amorphous SiO₂ surface with an OH density of 4.1 nm⁻², tricarbonyl(trimethylenemethane)ruthenium adsorbed on a full inhibitor layer of butyltrihydroxysilane (bound by Si(nBu)(OH)3 + H* → SiC4H11O2* + H2O; 2.8 per nm²), less one molecule per cell,, surface cell area 1.45 nm² | r2SCAN+rVV10 (remark: one patch of a glass that a learned potential made; the slab has a lower form) | minimum interatomic distance between O of the adsorbed molecule and H of the inhibitor layer: 2.39 Å | height of the precursor's Ru relative to the undisturbed layer's topmost non-H atom: -0.9 Å | Bader charge of the adsorbate: 0.00 e
H-terminated Si(100)-(2×1) (one H per dimer atom), etch step (*Si)2(*SiH)SiF + HF(g) + H2O(g) → (*Si)2SiF2 + *SiH2 + H2O(g) (HF breaking the Si-Si dimer bond, with H2O as the proton's relay; biaxially strained by +2%), cell area 1.23 nm² | r2SCAN+rVV10 (remark: this method missed its lab check on barriers; a higher saddle may lie on the way; the saddle covers only part of the step) | forward barrier from the adsorbed state: 0.95 eV | barrier height relative to the separated reactants: 0.10 eV | E(TS) − E(adsorbed products): 2.00 eV
amorphous Ga₂O₃, Ga atom (neighbours O at 1.89, 1.91, 1.92, 1.97 and 2.07 Å; nearest metal Ga at 2.86 Å; 4.48 Å from the defect) at an O vacancy (charge +1; the missing O was bonded to 3 Ga; nearest metals Ga at 1.8 Å, Ga at 2.1 Å, Ga at 3.0 Å, Ga at 3.2 Å and Ga at 3.3 Å) | HSE06 on r2SCAN geometries (remark: not checked against measurements; a learned potential made the glass; this method's Ga and In couplings were 30 to 70% too small in two measured radicals; the isotropic part lacks core polarization; this form is never the stable one in HSE06) | ⁶⁹Ga Fermi-contact hyperfine constant: 20.8 MHz | ⁶⁹Ga principal hyperfine coupling (smallest in magnitude): 19.9 MHz | intermediate-magnitude principal value of the ⁶⁹Ga hyperfine tensor: 20.0 MHz | ⁶⁹Ga hyperfine principal value (largest in magnitude): 22.4 MHz
Mn at the coincidence interface of Mo(110) with Si-terminated 3C-SiC(111), one solute atom per 0.84 nm², matched at 6:5 surface cells, rotated by 19.5°, SiC strained by 2.3% and 0.2% | GGA-PBEsol (remark: not checked against measurements; an idealized interface, with no sites tried inside the SiC) | minimum segregation energy over all sites, relative to a substitutional site in bulk Mo (negative if bound): -0.25 eV